Relaxed structures from a DFT study of CH3CHI adsorbed on Ru(0001) precovered with 2.9 PF3 per nm²

They can include metastable forms and reference structures, such as a clean host or a free molecule. Learned potentials proposed many of the starting structures, and made any amorphous part.

A slab (C2F9H4IP3Ru64), relaxed in rev-vdW-DF2 with the first 32 atoms held:
83
Lattice="10.8425 0 0 -5.4212 9.3898 0 0 0 25" pbc="T T F"
Ru 0 1.565 6
Ru 2.711 1.565 6
Ru 5.421 1.565 6
Ru 8.132 1.565 6
Ru -1.355 3.912 6
Ru 1.355 3.912 6
Ru 4.066 3.912 6
Ru 6.777 3.912 6
Ru -2.711 6.26 6
Ru 0 6.26 6
Ru 2.711 6.26 6
Ru 5.421 6.26 6
Ru -4.066 8.607 6
Ru -1.355 8.607 6
Ru 1.355 8.607 6
Ru 4.066 8.607 6
Ru 1.355 0.783 8.138
Ru 4.066 0.783 8.138
Ru 6.777 0.783 8.138
Ru 9.487 0.783 8.138
Ru 0 3.13 8.138
Ru 2.711 3.13 8.138
Ru 5.421 3.13 8.138
Ru 8.132 3.13 8.138
Ru -1.355 5.477 8.138
Ru 1.355 5.477 8.138
Ru 4.066 5.477 8.138
Ru 6.777 5.477 8.138
Ru -2.711 7.825 8.138
Ru 0 7.825 8.138
Ru 2.711 7.825 8.138
Ru 5.421 7.825 8.138
Ru 5.432 6.259 10.247
Ru 0.003 1.552 10.264
Ru 2.726 1.566 10.263
Ru 5.421 1.56 10.265
Ru 8.144 1.562 10.271
Ru -1.352 3.91 10.26
Ru 1.379 3.908 10.251
Ru 4.082 3.907 10.269
Ru 6.773 3.907 10.254
Ru -2.714 6.254 10.282
Ru 0.003 6.263 10.282
Ru 2.709 6.264 10.265
Ru -4.062 8.591 10.265
Ru -1.345 8.616 10.265
Ru 1.363 8.597 10.256
Ru 4.076 8.608 10.271
Ru 9.5 0.738 12.319
Ru 4.078 0.803 12.325
Ru 0.018 3.133 12.312
Ru 2.739 3.124 12.316
Ru 5.402 3.117 12.319
Ru 8.133 3.139 12.337
Ru -1.343 5.485 12.34
Ru 1.357 5.493 12.31
Ru -2.676 7.841 12.322
Ru -0.004 7.825 12.32
Ru 2.715 7.838 12.318
Ru 5.403 7.842 12.328
Ru 1.378 0.782 12.447
Ru 6.773 0.768 12.433
Ru 4.032 5.484 12.437
Ru 6.797 5.501 12.462
C 6.841 5.688 14.364
P 6.745 0.729 14.629
P 1.605 1 14.622
I -1.26 3.858 14.563
P 3.566 5.561 14.588
H -2.779 7.463 14.713
H 6.369 4.872 14.938
F 2.055 5.551 15.117
C -3.425 6.736 15.243
F 1.726 2.431 15.31
F 2.857 0.378 15.384
F 6.148 1.959 15.444
F 0.54 8.981 15.411
F 8.1 0.612 15.45
F 4.042 6.785 15.488
F 0.492 0.428 15.604
F 4.083 4.416 15.562
H 6.6 7.298 15.734
H -2.826 6.291 16.059

A slab (C2F9H4IP3Ru64), relaxed in rev-vdW-DF2 with the first 32 atoms held:
83
Lattice="10.8425 0 0 -5.4212 9.3898 0 0 0 25" pbc="T T F"
Ru 0 1.565 6
Ru 2.711 1.565 6
Ru 5.421 1.565 6
Ru 8.132 1.565 6
Ru -1.355 3.912 6
Ru 1.355 3.912 6
Ru 4.066 3.912 6
Ru 6.777 3.912 6
Ru -2.711 6.26 6
Ru 0 6.26 6
Ru 2.711 6.26 6
Ru 5.421 6.26 6
Ru -4.066 8.607 6
Ru -1.355 8.607 6
Ru 1.355 8.607 6
Ru 4.066 8.607 6
Ru 1.355 0.783 8.138
Ru 4.066 0.783 8.138
Ru 6.777 0.783 8.138
Ru 9.487 0.783 8.138
Ru 0 3.13 8.138
Ru 2.711 3.13 8.138
Ru 5.421 3.13 8.138
Ru 8.132 3.13 8.138
Ru -1.355 5.477 8.138
Ru 1.355 5.477 8.138
Ru 4.066 5.477 8.138
Ru 6.777 5.477 8.138
Ru -2.711 7.825 8.138
Ru 0 7.825 8.138
Ru 2.711 7.825 8.138
Ru 5.421 7.825 8.138
Ru 6.783 3.902 10.24
Ru 4.073 8.607 10.236
Ru 0.008 1.559 10.268
Ru 2.728 1.565 10.275
Ru 5.425 1.554 10.261
Ru 8.132 1.562 10.255
Ru -1.351 3.908 10.258
Ru 1.362 3.902 10.272
Ru 4.066 3.916 10.253
Ru -2.71 6.252 10.27
Ru 0.01 6.269 10.254
Ru 2.728 6.264 10.269
Ru 5.442 6.257 10.282
Ru -4.078 8.616 10.268
Ru -1.333 8.612 10.29
Ru 1.363 8.598 10.273
Ru 1.387 0.814 12.322
Ru 4.071 0.787 12.327
Ru 6.77 0.754 12.317
Ru 2.708 3.107 12.321
Ru 8.128 3.136 12.323
Ru -1.333 5.492 12.319
Ru 4.07 5.466 12.311
Ru -2.701 7.847 12.332
Ru 2.706 7.833 12.309
Ru 0.039 7.851 12.326
Ru 9.49 0.737 12.431
Ru 0.003 3.123 12.356
Ru 5.405 3.124 12.438
Ru 1.398 5.494 12.445
Ru 6.781 5.545 12.375
Ru 5.489 7.802 12.386
C 6.379 6.804 14
H -2.461 7.87 14.327
I -1.501 4.022 14.538
P 9.607 0.376 14.608
P 5.298 2.891 14.623
P 1.819 5.604 14.605
H 5.587 6.39 14.646
C -3.363 7.407 14.849
F 3.328 5.734 15.12
F 5.902 1.599 15.32
F 3.939 8.347 15.274
F 0.114 0.711 15.388
F 3.89 2.835 15.356
H -2.899 6.641 15.495
F 1.218 6.777 15.49
H -3.747 8.225 15.48
F 8.642 1.149 15.608
F 5.962 3.95 15.605
F 1.444 4.427 15.603

A slab (C2F9H4IP3Ru64), relaxed in rev-vdW-DF2 with the first 32 atoms held:
83
Lattice="10.8425 0 0 -5.4212 9.3898 0 0 0 25" pbc="T T F"
Ru 0 1.565 6
Ru 2.711 1.565 6
Ru 5.421 1.565 6
Ru 8.132 1.565 6
Ru -1.355 3.912 6
Ru 1.355 3.912 6
Ru 4.066 3.912 6
Ru 6.777 3.912 6
Ru -2.711 6.26 6
Ru 0 6.26 6
Ru 2.711 6.26 6
Ru 5.421 6.26 6
Ru -4.066 8.607 6
Ru -1.355 8.607 6
Ru 1.355 8.607 6
Ru 4.066 8.607 6
Ru 1.355 0.783 8.138
Ru 4.066 0.783 8.138
Ru 6.777 0.783 8.138
Ru 9.487 0.783 8.138
Ru 0 3.13 8.138
Ru 2.711 3.13 8.138
Ru 5.421 3.13 8.138
Ru 8.132 3.13 8.138
Ru -1.355 5.477 8.138
Ru 1.355 5.477 8.138
Ru 4.066 5.477 8.138
Ru 6.777 5.477 8.138
Ru -2.711 7.825 8.138
Ru 0 7.825 8.138
Ru 2.711 7.825 8.138
Ru 5.421 7.825 8.138
Ru 4.058 8.611 10.249
Ru 0.01 1.56 10.269
Ru 2.717 1.555 10.264
Ru 5.413 1.569 10.253
Ru 8.143 1.56 10.257
Ru -1.346 3.903 10.274
Ru 1.351 3.918 10.25
Ru 4.078 3.913 10.266
Ru 6.783 3.901 10.268
Ru 5.432 6.25 10.276
Ru -2.713 6.266 10.274
Ru 0.007 6.259 10.279
Ru 2.723 6.25 10.274
Ru -4.056 8.598 10.271
Ru -1.342 8.613 10.264
Ru 1.361 8.596 10.271
Ru 1.348 0.786 12.32
Ru 4.065 0.789 12.315
Ru 9.507 0.811 12.319
Ru -0.007 3.104 12.319
Ru 5.421 3.146 12.322
Ru 8.132 3.1 12.307
Ru 1.372 5.502 12.324
Ru 4.058 5.468 12.326
Ru 0.009 7.821 12.321
Ru 2.69 7.803 12.322
Ru -2.702 7.878 12.343
Ru 6.773 0.784 12.447
Ru 2.699 3.134 12.446
Ru -1.348 5.482 12.355
Ru 6.785 5.465 12.356
Ru 5.393 7.832 12.442
H -2.593 8.072 14.296
P 6.812 0.99 14.63
P 2.594 3.16 14.637
P 5.098 7.808 14.616
I -2.368 4.91 14.764
H -0.898 7.738 14.803
C -1.897 7.824 15.269
F 3.657 8.018 15.258
F 8.16 1.357 15.392
F 5.915 2.093 15.353
F 1.246 3.567 15.379
F 2.852 1.83 15.471
F 3.552 4.098 15.483
F 5.449 6.51 15.468
F -4.981 8.844 15.55
F 0.975 9.177 15.579
C -2.341 6.651 15.936
H -1.974 8.743 15.868
H -3.134 6.637 16.686

A slab (C2F9H4IP3Ru64), relaxed in rev-vdW-DF2 with the first 32 atoms held:
83
Lattice="10.8425 0 0 -5.4212 9.3898 0 0 0 25" pbc="T T F"
Ru 0 1.565 6
Ru 2.711 1.565 6
Ru 5.421 1.565 6
Ru 8.132 1.565 6
Ru -1.355 3.912 6
Ru 1.355 3.912 6
Ru 4.066 3.912 6
Ru 6.777 3.912 6
Ru -2.711 6.26 6
Ru 0 6.26 6
Ru 2.711 6.26 6
Ru 5.421 6.26 6
Ru -4.066 8.607 6
Ru -1.355 8.607 6
Ru 1.355 8.607 6
Ru 4.066 8.607 6
Ru 1.355 0.783 8.138
Ru 4.066 0.783 8.138
Ru 6.777 0.783 8.138
Ru 9.487 0.783 8.138
Ru 0 3.13 8.138
Ru 2.711 3.13 8.138
Ru 5.421 3.13 8.138
Ru 8.132 3.13 8.138
Ru -1.355 5.477 8.138
Ru 1.355 5.477 8.138
Ru 4.066 5.477 8.138
Ru 6.777 5.477 8.138
Ru -2.711 7.825 8.138
Ru 0 7.825 8.138
Ru 2.711 7.825 8.138
Ru 5.421 7.825 8.138
Ru 1.35 3.917 10.247
Ru 4.056 8.613 10.249
Ru 0.01 1.561 10.273
Ru 2.718 1.553 10.267
Ru 5.411 1.569 10.252
Ru 8.142 1.564 10.267
Ru -1.348 3.901 10.277
Ru 4.078 3.91 10.267
Ru 6.781 3.901 10.27
Ru -2.709 6.264 10.269
Ru 0.008 6.264 10.276
Ru 2.723 6.252 10.271
Ru 5.431 6.252 10.268
Ru -4.055 8.6 10.271
Ru -1.344 8.613 10.269
Ru 1.362 8.598 10.272
Ru 1.354 0.785 12.323
Ru 4.063 0.78 12.322
Ru 9.509 0.808 12.322
Ru 0 3.092 12.322
Ru 8.133 3.121 12.328
Ru 5.427 3.15 12.322
Ru -1.344 5.483 12.348
Ru 1.376 5.502 12.319
Ru 4.065 5.468 12.322
Ru 6.761 5.471 12.324
Ru 0.008 7.823 12.322
Ru 2.688 7.801 12.323
Ru 6.775 0.784 12.448
Ru 2.703 3.133 12.447
Ru 5.397 7.829 12.439
Ru -2.708 7.853 12.351
H -2.643 7.803 14.336
P 6.869 0.953 14.632
P 2.715 3.1 14.64
P 5.161 7.756 14.616
I -1.81 4.691 14.845
H -0.939 7.759 14.88
C -1.945 7.661 15.322
F 3.724 7.785 15.298
F 8.262 1.176 15.372
F 3.083 1.761 15.42
F 6.094 2.119 15.392
F 5.697 6.495 15.431
F 1.397 3.419 15.473
F 3.675 4.061 15.457
F -5.02 8.86 15.55
F 0.945 9.163 15.569
H -2.189 8.537 15.94
C -2.192 6.414 15.963
H -2.96 6.256 16.72

A slab (C2F9H4IP3Ru64), relaxed in rev-vdW-DF2 with the first 32 atoms held:
83
Lattice="10.8425 0 0 -5.4212 9.3898 0 0 0 25" pbc="T T F"
Ru 0 1.565 6
Ru 2.711 1.565 6
Ru 5.421 1.565 6
Ru 8.132 1.565 6
Ru -1.355 3.912 6
Ru 1.355 3.912 6
Ru 4.066 3.912 6
Ru 6.777 3.912 6
Ru -2.711 6.26 6
Ru 0 6.26 6
Ru 2.711 6.26 6
Ru 5.421 6.26 6
Ru -4.066 8.607 6
Ru -1.355 8.607 6
Ru 1.355 8.607 6
Ru 4.066 8.607 6
Ru 1.355 0.783 8.138
Ru 4.066 0.783 8.138
Ru 6.777 0.783 8.138
Ru 9.487 0.783 8.138
Ru 0 3.13 8.138
Ru 2.711 3.13 8.138
Ru 5.421 3.13 8.138
Ru 8.132 3.13 8.138
Ru -1.355 5.477 8.138
Ru 1.355 5.477 8.138
Ru 4.066 5.477 8.138
Ru 6.777 5.477 8.138
Ru -2.711 7.825 8.138
Ru 0 7.825 8.138
Ru 2.711 7.825 8.138
Ru 5.421 7.825 8.138
Ru -2.705 6.243 10.249
Ru 2.716 1.546 10.253
Ru 0.012 1.568 10.262
Ru 5.427 1.567 10.265
Ru 8.144 1.552 10.268
Ru -1.344 3.91 10.27
Ru 1.355 3.909 10.264
Ru 4.077 3.912 10.261
Ru 6.776 3.909 10.271
Ru 2.719 6.234 10.251
Ru 0.002 6.265 10.279
Ru 5.431 6.267 10.279
Ru -4.066 8.609 10.266
Ru -1.345 8.604 10.258
Ru 1.36 8.603 10.283
Ru 4.079 8.606 10.278
Ru 1.348 0.775 12.318
Ru 4.091 0.79 12.317
Ru 6.755 0.781 12.328
Ru 9.51 0.788 12.344
Ru 0.001 3.133 12.323
Ru 5.412 3.129 12.319
Ru -1.328 5.47 12.326
Ru 1.326 5.459 12.316
Ru 4.096 5.475 12.32
Ru 6.748 5.482 12.326
Ru 0.006 7.832 12.333
Ru 5.431 7.811 12.323
Ru 2.711 3.122 12.446
Ru 8.123 3.139 12.444
Ru 2.711 7.794 12.353
Ru -2.708 7.818 12.455
H 9.44 0.718 14.329
P 2.667 3.091 14.638
P 7.907 3.325 14.617
P -2.51 7.827 14.638
I 1.799 7.791 14.86
H 4.885 8.647 14.904
C 9.691 0.07 15.326
F 7.2 4.591 15.271
F 1.716 2.073 15.411
F 7.079 2.239 15.437
F -1.648 6.719 15.388
F -1.856 9.075 15.38
F 3.98 2.785 15.472
F 2.233 4.382 15.46
F -1.66 3.325 15.566
F -3.785 7.715 15.579
H 10.302 0.752 15.934
C 3.071 9.032 15.968
H 7.95 0.242 16.699
